Calculated properties

1. BiCaI (Fmmm, No. 69), at 2 GPa: GGA-PBE density of states within about 0.2 eV of the Fermi level 0.236 states/eV per atom
2. Fe2Ti2Ba2As4O (I4/mmm, No. 139), +2.4% isotropic strain within the (001) plane: GGA-PBE (remark: doubtful) density of states within about 0.4 eV of the Fermi level 0.721 states/eV per atom, energy relative to the unstrained cell 12.64 meV/atom, mean in-plane stress, positive in tension 4.212 GPa